formula & symmetry & case & functional & remark & result \\
\hline
HfZrO₄ (HZO) & No. 4 & (100) face, 10.1 Å film & GGA-PBEsol & - & conduction band minimum below the vacuum level 3.7 eV \\
Al₃Ga₂InP₆ & No. 157 & - & TPSS & doubtful: it includes the strain energy of another functional's geometry & enthalpy of mixing ΔH_mix from the P3m1 end members InAlP₂ and GaAlP₂ -5.590 meV/atom \\
LiBiF₆ (lithium hexafluorobismuthate) & No. 148 & substitutional molybdenum impurity at the bismuth site, 1 in 4 & GGA-PBEsol & doubtful: it includes the strain energy of another functional's geometry & ΔE_sub -5.5 eV \\
wurtzite magnesium selenide & - & neutral copper in an interstitial position, 36-atom cell, Mg-rich & PET-OMat-S (machine-learned potential) & - & defect formation energy 2.0 eV \\